{"compound": "Cr₂BC", "space_group": "#63", "method": "DFT-r2SCAN", "bulk modulus [GPa]": 268}